Crystal  Symmetry  Case  Method  Result
NbW₂S₆  Cm, No. 8  ultrathin sheet, 2 layers  PBE+D3(BJ)  DOS within ~0.2 eV of EF 0.370 states/eV per atom
delta1-molybdenum mononitride  -  (112̄0) surface plane, 7.2 Å film  PW91  DOS within ~0.2 eV of EF 0.665 states/eV per atom
TaSTe  I4̄m2, No. 119  (001) surface plane, 15.7 Å film  vdW-DF2  DOS within ~0.2 eV of EF 0.516 states/eV per atom
rock-salt zirconium mononitride  -  (110) surface plane, 9.8 Å film  PBEsol  DOS within ~0.2 eV of EF 0.324 states/eV per atom
Ni₂AsI  P6̄m2, No. 187  (112̄0) surface plane, 5.6 Å film  LDA  DOS within ~0.2 eV of EF 0.617 states/eV per atom
CaPd₂As₂  I4/mmm, No. 139  (100) surface plane, 4.3 Å film  PBEsol  DOS within ~0.2 eV of EF 0.433 states/eV per atom
Hf₂V₂CN₃  C2/m, No. 12  (010) surface plane, 4.6 Å film  r2SCAN  DOS within ~0.2 eV of EF 0.680 states/eV per atom
HfN (hafnium mononitride)  P6₃/mmc, No. 194  (101̄0) surface plane, 10.9 Å film  PW91  DOS within ~0.2 eV of EF 0.384 states/eV per atom
MoSn₂S₆  C2/m, No. 12  -  rev-vdW-DF2  DOS within ~0.2 eV of EF 0.446 states/eV per atom; spin polarization near EF 33.23 %; largest local spin magnetic moment μ_spin 0.483 Bohr magnetons
half-Heusler NiMnSb  F-43m  (110) surface, 6.2 Å film  PBEsol  DOS within ~0.2 eV of EF 0.394 states/eV per atom; spin polarization near EF 26.64 %; largest local spin magnetic moment μ_spin 3.752 Bohr magnetons
InSb (indium(III) antimonide)  P4/nmm, No. 129  -  PBE+D3(BJ)  DOS within ~0.2 eV of EF 0.262 states/eV per atom; avg. Fermi velocity vF 6.338 10⁵ m/s
MoPt2-type VPt₂  -  -  r2SCAN  DOS within ~0.2 eV of EF 0.666 states/eV per atom; avg. Fermi velocity vF 4.813 10⁵ m/s
Mg₂Sn (magnesium stannide)  P6̄2m, No. 189  (101̄0) surface plane, 14.6 Å film  LDA  DOS within ~0.2 eV of EF 0.481 states/eV per atom
face-centered cubic hafnium  -  -  PBEsol  DOS within ~0.2 eV of EF 1.438 states/eV per atom; avg. Fermi velocity vF 4.702 10⁵ m/s
Au  Fm-3m  (111) surface, 4.7 Å film  revPBE  DOS within ~0.2 eV of EF 0.309 states/eV per atom
NbWS₄  Cm, No. 8  ultrathin sheet, 1 layer  LDA  DOS within ~0.2 eV of EF 0.495 states/eV per atom
RuCoGeSi  -  film with its surfaces parallel to the (100) planes, about 14 Å thick (on the ordered crystal's own axes)  PBEsol  DOS within ~0.2 eV of EF 0.548 states/eV per atom; spin polarization near EF -10.19 %; largest local spin magnetic moment μ_spin 0.622 Bohr magnetons
HfWCN  P3m1, No. 156  (112̄0) surface plane, 8.9 Å film  PBEsol  DOS within ~0.2 eV of EF 0.550 states/eV per atom
LaAu  Cmcm, No. 63  (010) surface plane, 17.0 Å film  PBE  DOS within ~0.2 eV of EF 0.923 states/eV per atom
HfTiSi2  Pmc21  (010) surface, 15.4 Å film  optB88-vdW  DOS within ~0.2 eV of EF 0.615 states/eV per atom
D1a WNi₄  -  (001) surface plane, 7.1 Å film  PBE  DOS within ~0.2 eV of EF 0.964 states/eV per atom
Mn3Sn  P63/mmc  (0001) surface, 4.2 Å film  r2SCAN  DOS within ~0.2 eV of EF 0.809 states/eV per atom; spin polarization near EF -40.64 %; largest local spin magnetic moment μ_spin 3.506 Bohr magnetons
NbSe₂ (niobium diselenide)  P6₃/mmc, No. 194  ultrathin sheet, 3 layers  LDA  DOS within ~0.2 eV of EF 0.903 states/eV per atom
ZrGa2-type TiAl₂  -  (010) surface plane, 18.2 Å film  r2SCAN  DOS within ~0.2 eV of EF 0.428 states/eV per atom
HgGeSb₂  R3m, No. 160  (112̄0) surface plane, 6.7 Å film  LDA  DOS within ~0.2 eV of EF 0.593 states/eV per atom
W₂CSi  P6̄m2, No. 187  (112̄0) surface plane, 5.9 Å film  PBEsol  DOS within ~0.2 eV of EF 0.494 states/eV per atom
dhcp aluminum  -  (0001) surface plane, 4.6 Å film  rSCAN  DOS within ~0.2 eV of EF 0.569 states/eV per atom
Ba₂Ca₅  C2/m, No. 12  (100) surface plane, 13.1 Å film  PBEsol  DOS within ~0.2 eV of EF 1.535 states/eV per atom
HfNiGeSi  P2₁/m, No. 11  -  r2SCAN  DOS within ~0.2 eV of EF 0.406 states/eV per atom
MoSiC₂  R3m, No. 160  -  PBEsol  DOS within ~0.2 eV of EF 0.395 states/eV per atom; avg. Fermi velocity vF 3.076 10⁵ m/s
PtPdSi2  Pmc21  (010) surface, 6.0 Å film  PBE  DOS within ~0.2 eV of EF 0.501 states/eV per atom
In₂SbBi  P4mm, No. 99  -  vdW-DF-cx  DOS within ~0.2 eV of EF 0.272 states/eV per atom; avg. Fermi velocity vF 6.440 10⁵ m/s